Measurements on the (10-10) surface of Ru (P63/mmc) find a work function of 4.6 eV (single crystal, (10-10) face, recommended from several methods).
Q: What does DFT-PBE give for the (10-10) surface of hcp Ru [P63/mmc] (14.0 Å film)?
A: The WF is 4.80 eV.

Task: estimate the PW91 result for S substituting for N (site 1 of 4) in alpha-Si3N4 [P31c] (1 in 16).
Answer: total spin moment per cell 1 μ_B and largest local magnetic moment (spin contribution) 0.230 μ_B